First-principles data

We ran PBE+U on GdReB$_{4}$ (gadolinium rhenium boride) (Pbam) and found that its ΔH$_{f}$ is -0.54 eV atom⁻¹.